DFT results

Task: estimate the hybrid DFT (HSE06) result for a (001)-oriented surface of V2Mo5 (space group C2/m) (6.8 Å slab).
Answer: density of states within about 0.2 eV of the Fermi level 0.709 states/eV per atom

Q: What does DFT (PBEsol) give for Mg on the Mn site (MgMn) in MnBiO4 (space group Cmmm) (1/4 substitution)?
A: The substitution energy is -1.22 eV.

Q: What does OFR2 give for TaVRuAl (space group F-43m) (remark: doubtful: the moment doesn't fit the electron count, so bands are partly filled on this k-mesh)?
A: The largest spin moment on one atom is 2.203 μB.

Task: estimate the DFT (PBEsol) result for La4AlGa3O12 (space group P-1).
Answer: calculated band gap 4.09 eV

Q: What does DFT (r2SCAN) give for H on the O site (HO) (site 1 of 2) in Cd5ZnO6 (space group C2/m) (1/18 substitution)?
A: The lattice constant a is 5.708 Å, the lattice constant b is 9.862 Å, the lattice constant c is 5.701 Å, the mean distance from the doped site to its 6 nearest neighbours is 2.380 Å and the change in volume per atom is 0.788 %.

Q: What does hybrid DFT (HSE06) give for the (010) surface of ZrRhAs (space group Pnma) (5.9 Å film)?
A: The calculated band gap is 0.00 eV.

Q: What does HISS give for a (100)-oriented surface of Rh3In (space group I4/mmm) (3.9 Å slab)?
A: The calculated band gap is 0.00 eV.

Q: What does MS-PBEl give for Pt on the Pd site (PtPd) in ScPdNiSi3 (space group C2/m) (1/8 substitution) (remark: doubtful: it includes the strain energy of another functional's geometry)?
A: The substitution energy is -0.45 eV.

Q: What does HSEsol give for a (010)-oriented surface of double perovskite In2MnNiO6 (8.0 Å slab)?
A: The magnetic moment is 0.50 μB per atom.

Q: What does PET-OMAD-S (machine-learned potential) give for Y substituting for Pd (site 1 of 3) in PdSe (space group P42/m) (1 in 16)?
A: The substitution energy is -3.11 eV.

Q: What does hybrid DFT (HSE06) give for Lu4Al3GaC4 (space group Cm)?
A: The calculated band gap is 0.00 eV.

Q: What does DFT (r2SCAN) give for NaTaN2 (space group I-42d)?
A: The hole mass (harmonic mean over directions) is 1.427 m_e.